orthorhombic TaCo (space group Pnma) by r2SCAN+rVV10 => mean atomic volume 14.0 Å3/atom
Mo3Co4Sn2 (space group P-3m1) by PET-OMat-S (machine-learned potential) => elastic stiffness constant C11 262.5 GPa, elastic stiffness constant C12 153.6 GPa, elastic stiffness constant C13 120.0 GPa, elastic stiffness constant C33 279.7 GPa, elastic stiffness constant C44 23.20 GPa
Hf2WCr2Mo (space group C2/m) by GGA-PBEsol => mean atomic volume 16.1 Å3/atom
rhombohedral Ti2BiAs (space group R-3m) by HSE => mean atomic volume 19.8 Å3/atom
Sb3AsSe3 (space group R-3m) by PET-OMat-S (machine-learned potential) (remark: doubtful: it includes the strain energy of another functional's geometry) => ΔEf -0.17 eV/atom
rhombohedral Zn3Y2O6 (space group R3m) by MACE-MPA-0 (machine-learned potential) => elastic stiffness constant C44 40.83 GPa, ν (Hill average) 0.342, isotropic aggregate VP 6.008 km s⁻¹, isotropic aggregate VS 2.942 km s⁻¹, elastic-constant Debye temperature TD 406.1 K
C12H4I4Se2S4 (space group P-1), at 4 GPa by BEEF-vdW => mean atomic volume 16.0 Å3/atom
cubic Ca2UCdO6 (space group Fm-3m) by SCAN+rVV10 => calculated VBM–CBM gap 2.04 eV
tetragonal LiIn3P2Te2 (space group P-4m2) by r²SCAN => calculated VBM–CBM gap 1.13 eV
tetragonal Ti2TaMo5 (space group P4/mmm) by EAM (force field) => isotropic aggregate VS 3.132 km s⁻¹, elastic-constant Debye temperature TD 411.5 K
Hf2TaMn3 (space group R-3m) by vdW-DF-C09 (remark: doubtful: it includes the strain energy of another functional's geometry) => ΔEf -0.18 eV/atom
triclinic C4H5N3O5 (space group P-1), -1.2% biaxial strain in the (001) plane by r2SCAN+D3(BJ) (remark: doubtful) => effective mass of electrons 4.59 m_0
rhombohedral KNaBeGeCl6 (space group R3), -1% biaxial strain in the (0001) plane by r²SCAN => strain-induced change in total energy 0.384 meV/atom, average in-plane stress (tensile positive) -0.189 GPa
hexagonal Nb3Ag2 (space group P63/mmc) by MS0 => density of states N(E) averaged over approximately EF ± 0.2 eV 0.782 states/eV per atom
tetragonal Sc2AuIn (space group P4/mmm) by mBEEF => mean atomic volume 21.1 Å3/atom
monoclinic CrPt2 (space group Cm) by MACE-MPA-0 (machine-learned potential) => Voigt–Reuss–Hill shear modulus 66.80 GPa, Young's modulus (Voigt–Reuss–Hill average) 174.6 GPa, ν (Hill average) 0.307, isotropic aggregate VP 3.807 km s⁻¹, isotropic aggregate VS 2.011 km s⁻¹, elastic-constant Debye temperature TD 272.5 K
orthorhombic Cu5CoPd3Pt (space group Pmm2) by EAM (force field) (remark: without LO-TO splitting) => ω_max(Γ) 257 cm-1
orthorhombic Mg6CuGa (space group Amm2), +2.25% shear strain between [100] and [010] by r²SCAN => strain-induced change in total energy 0.730 meV/atom, shear stress 0.618 GPa
tetragonal ordered ZnS0.375Se0.5Te0.125 (space group P4/mmm) by r²SCAN => mean atomic volume 18.7 Å3/atom
In4Ga2Te3Se3 (space group P3m1), -1.2% biaxial strain in the (0001) plane by r2SCAN+D3(BJ) => mean atomic volume 30.4 Å3/atom
rhombohedral H6VO3F3 (space group R3m), at 3 GPa by HSE => maximum site-projected spin moment 1.531 μB
rhombohedral ordered Cd0.4Zn0.6S0.6Se0.4 (space group R-3m) by r²SCAN => ΔEf -0.61 eV/atom
hexagonal LaPdP (space group P63/mmc) by GGA-PBEsol => mean atomic volume 20.4 Å3/atom
C26H12Br4GaS14 (space group P21/m) by HSE03 => calculated VBM–CBM gap 0.00 eV
CsBrF6 (space group R-3m), +3% uniaxial strain along [0001] by PET-MAD-S 1.6+D3(BJ) (machine-learned potential) => strain-induced change in total energy 0.820 meV/atom, uniaxial stress (+ tensile, − compressive) 0.480 GPa
tetragonal Sr2CaPBi (space group P4/mmm), at 1.5 GPa by DFT-LDA => mean atomic volume 32.4 Å3/atom
trigonal ordered In0.25Al0.75As0.5P0.5 (space group P3m1), -1% uniaxial strain along [11-20] by r²SCAN => mean atomic volume 22.8 Å3/atom
trigonal Hf2Nb2CN (space group P3m1), on the lattice of Ti2Nb2CN by vdW-DF-C09 => density of states N(E) averaged over approximately EF ± 0.2 eV 0.556 states/eV per atom
tetragonal Pt4In3Sn (space group I4/mmm) by GGA-PBEsol => ΔEf -0.35 eV/atom
trigonal NaLi2AcP2 (space group P-3m1), +0.8% uniaxial strain along [0001] by GGA-PBEsol => calculated VBM–CBM gap 0.81 eV
tetragonal AuCu5P (space group P4/mmm) by GGA-PBEsol => reflectivity R(λ = 589 nm) 65.95 %, index of refraction n for 589 nm light 1.753, absorption index k at 589 nm 3.607, absorption index k at 193 nm 1.683
B19 MoPt, -0.5% uniaxial strain along [100] by MEAM (force field) => strain-induced change in total energy 0.417 meV/atom, uniaxial stress (+ tensile, − compressive) -1.810 GPa